Formula	Space group	System	Method	Remark	Ideal shear strength (ISS) taken as the first peak in true stress [GPa]	Normalized ideal shear strength τ$_{max}$/G
Ag3Sn	Pmmn	D0a structure, axes b < c < a, in shear on (010) along [001], other stresses relaxed	DFT (r2SCAN)	this method missed its lab check	2.20	0.072